r2SCAN+D3(BJ) predicts that InGaTe2 [R3m] has a volume of 33.1 Å³ per atom.
PBEsol predicts that HfTiO2S2 [Cmmm] (at 16 GPa) has a volume of 13.9 Å³ per atom.
TPSS gives In2PAs [P-4m2] (at 4 GPa) a volume of 26.1 Å³ per atom.
PBEsol predicts that SiGe [Pmma] (+2.4% uniaxial strain along [001]) has a volume of 21.7 Å³ per atom.
PET-OMAD-S+D3(BJ) (machine-learned potential) gives In2Ga2Se3Te [P3m1] a volume of 26.4 Å³ per atom.
PBE+U predicts that Na2CrO3 [Fddd] has a volume of 10.9 Å³ per atom.
LDA gives Li2HfO3 [C2/m] (+2% biaxial strain in the (001) plane) a volume of 10.4 Å³ per atom.
PBE gives SrGaGeH [P3m1] (+1% biaxial strain in the (10-10) plane) a volume of 20.1 Å³ per atom.
PET-OMat-S (machine-learned potential) predicts that Ga5AlAs6 [P3m1] has a volume of 23.8 Å³ per atom.
rev-vdW-DF2 predicts that MoReSe4 [P-6m2] has a volume of 20.2 Å³ per atom.
SevenNet-l3i5 (machine-learned potential) predicts that antiperovskite Sr3SnO [Pm-3m] has a volume of 27.8 Å³ per atom.
PBE+D3(BJ) gives ZrSSe [R3m] a volume of 23.1 Å³ per atom.